DFT results

When ZrScSb2 (space group R-3m) is calculated with r²SCAN+rVV10, the DOS at EF is 0.55 per eV per atom.

We ran r²SCAN on Ga3PtPd2Sc3 (space group P-62m) and found that its DOS at EF is 0.77 per eV per atom.